With r2SCAN+rVV10, we obtain for an isolated Cu adatom at an Sn-alloyed B-type step edge on Cu(111) (Sn in alternate edge sites) (remark: the adatom is metastable, as it's lower once it enters or rearranges the surface; the added element's arrangement is assumed) an energy at the step's foot relative to the terrace of -0.582 eV.